Calculated properties

1T-SnSeS, Se self-interstitial
functional: r2SCAN+rVV10 with HSE06 band edges
remark: further charges may be stable
trap level Et − Ev (4+/3+): 0.23 eV
trap depth Ec − Et (4+/3+): 1.40 eV
trap level Et − Ev (3+/2+): 0.57 eV
trap depth Ec − Et (3+/2+): 1.06 eV
trap level Et − Ev (2+/0): 0.64 eV
trap depth Ec − Et (2+/0): 0.98 eV

cubic BAs, complex formed by Si substituting for B and a vacant B site
functional: HSE06
trap level Et − Ev (+/0): 0.12 eV
trap depth Ec − Et (+/0): 1.71 eV
trap level Et − Ev (0/−): 0.83 eV
trap depth Ec − Et (0/−): 1.00 eV
trap level Et − Ev (−/2−): 1.15 eV
trap depth Ec − Et (−/2−): 0.68 eV

α-quartz-type GaAsO4 (space group P3121), interstitial As
functional: DD-RSH-CAM
remark: further charges may be stable
trap level Et − Ev (3+/2+): 4.90 eV
trap depth Ec − Et (3+/2+): 3.05 eV
trap level Et − Ev (2+/+): 5.13 eV
trap depth Ec − Et (2+/+): 2.82 eV
trap level Et − Ev (+/0): 7.79 eV
trap depth Ec − Et (+/0): 0.16 eV

Cu₂HgSiTeS₃ (space group Cm), La substituting for Hg
functional: r2SCAN with HSE06 band edges
remark: further charges may be stable
trap level Et − Ev (+/−): 1.10 eV
trap depth Ec − Et (+/−): 0.11 eV

Ba₃(VO)₂(PO₄)₄ (space group P1̄), Si substituting for vanadium
functional: r2SCAN with HSE06 band edges
trap level Et − Ev (+/0): 0.87 eV
trap depth Ec − Et (+/0): 2.35 eV
trap level Et − Ev (0/−): 2.34 eV
trap depth Ec − Et (0/−): 0.88 eV

ZnGaON (space group Pca2₁), vacant Zn site
functional: r2SCAN with HSE06 band edges
trap level Et − Ev (−/2−): 1.93 eV
trap depth Ec − Et (−/2−): 0.75 eV

α-Al₂O₃, complex formed by C substituting for Al and an O self-interstitial
functional: r2SCAN
trap level Et − Ev (2+/+): 0.86 eV
trap level Et − Ev (+/−): 2.09 eV
trap level Et − Ev (−/3−): 4.62 eV

Ag2InGaSe4 (space group I-4), interstitial H
functional: HSE06
trap level Et − Ev (+/0): 1.17 eV
trap depth Ec − Et (+/0): 0.01 eV

Ag₈GeS₆ (space group Pna2₁), interstitial H atom
functional: r2SCAN with HSE06 band edges
trap level Et − Ev (+/0): 1.52 eV
trap depth Ec − Et (+/0): 0.01 eV

LiGeBO₄ (space group I4̄), vacant Li site
functional: DD-RSH-CAM
remark: further charges may be stable
trap level Et − Ev (+/0): 1.93 eV
trap depth Ec − Et (+/0): 7.33 eV
trap level Et − Ev (0/−): 2.83 eV
trap depth Ec − Et (0/−): 6.43 eV

MgMoN₂ (space group P6₃/mmc), interstitial H atom
functional: DD-RSH-CAM
remark: further charges may be stable
trap level Et − Ev (+/0): 0.89 eV
trap depth Ec − Et (+/0): 0.37 eV

Y₂WO₆ (space group P2₁2₁2₁), vacant Y site, Wyck. 4a, frac. coords. 0.02 0.1 0.47
functional: HSE06
trap level Et − Ev (2−/3−): 1.90 eV
trap depth Ec − Et (2−/3−): 3.08 eV